compound  space group  system  theory  remark  configurational energy (P21 ordering taken as zero) [meV/atom]
GeSiN2O  Cc, no. 9  ordered Cc structure with 43% unlike-atom pairs  HSE06+D3(BJ)  doubtful: it includes the strain energy of another functional's geometry  8.816
ordered Ge0.5Si0.5O2  P1, no. 1  ordered C2 structure with 25% unlike-atom pairs  PBE+D3(BJ)  -  -16.08